Calculated properties

With r²SCAN, we obtain for an extra Sn atom in hydrogenated amorphous silicon carbonitride (SiCN:H) with 21% H (charge 0, mean over cells) (remark: the glass is a bond-switching model) a Bader atomic charge of Sn at the TS of the hop of 1.15 e, a M_tot (migration transition state) of 0.0 Bohr magnetons, a nearest-neighbor distance of Sn at the transition state of migration of 1.89 Å and a transition-state strain energy of the glass matrix for migration of 2.91 eV.
With r2SCAN on r2SCAN+rVV10 geometries, we obtain for a Sn atom (bonded to 4 N, and to 2 O of the surface) of intact adsorbed Sn(NMe2)4 on clean (1̄11) face of ZrO₂ in the monoclinic phase (θ = 0.75 nm⁻²) a Bader effective charge of tin in the ground state of 2.26 e, a Bader charge of Sn with the core hole (hole charge included) of 2.48 e and a gain in QTAIM electron population of the adsorbate due to the core hole (exaggerates the charge transfer) of 0.26.